Formula; Symmetry; Functional; Total magnetic moment per atom [μ_B/atom]
Cr2MnGaN; Pmm2, No. 25; r²SCAN; 0.0
La2B3C2; P2/m, No. 10; r²SCAN; 0.1
Ba7Ir(BO3)6; R-3; r²SCAN; 0.0
NiPd3Ga; C2/m, No. 12; r²SCAN; 0.2